Calculated properties

Crystal & Space group & Case & Method & Result \\
\hline
Al₂V₃N & P4₁32 & - & PBEsol & DOS near EF (about ±0.4 eV) 0.600 states/eV per atom \\
Ga₂SeTe₂ & - & isolated sheet & LDA & DOS near EF (about ±0.2 eV) 0.389 states/eV per atom \\